First-principles data

ZnGa2GeN4 in I-4 was studied in r2SCAN, where its enthalpy of formation equals -0.48 eV per atom. AlNi7 in Fm-3m was studied in r2SCAN, where its net spin moment equals 0.50 μB per atom. Within RPBE, a SnAl3Au2(0001) slab in R-3m (slab: large) is found to have an Ead of O using RPBE of 1.03 eV. Within r2SCAN, the (100) surface of TaNi4IrCuTe2 in C2/m (no spin) is found to have a work function of 4.10 eV. RaSiO3 in C2/c was studied in r2SCAN, where its net spin moment equals 0.00 μB per atom. an AlCo3Sc2(10-10) slab in P63/mmc was studied in r2SCAN, where its work function equals 3.51 eV. Within r2SCAN+rVV10, a chalcopyrite InAgS2(110) slab in I-42d is found to have a surface formation energy of 0.57 J/m². Within r2SCAN, ZrThAs2 in R-3m is found to have an enthalpy of formation of -1.43 eV per atom. Al4Ac in Imma was studied in r2SCAN, where its theoretical bandgap energy equals 0.00 eV. Ag4Ba3 in C2/m was studied in r2SCAN+rVV10, where its shear modulus equals 12 GPa and its Young's modulus of elasticity equals 32 GPa. a C-type Dy2O3(111) slab was studied in r2SCAN (remark: 4f levels left out), where its IP equals 5.68 eV. Within r2SCAN, a PtNi(211) slab in Fd-3m is found to have a surface formation energy of 2.02 J/m². Within r2SCAN+rVV10, SiTeS in P21/c is found to have a compression modulus of 19 GPa. Within r2SCAN, a Mo24Se31(001) slab in P-1 is found to have an adsorption energy of intact NH3 (r²SCAN) of -1.31 eV. Ba3BiO5 in Pmn21 was studied in G0W0 with spin-orbit coupling, where its theoretical bandgap energy equals 3.32 eV. Zn2MgBa3O6 in P3112 was studied in r2SCAN, where its compression modulus equals 91 GPa.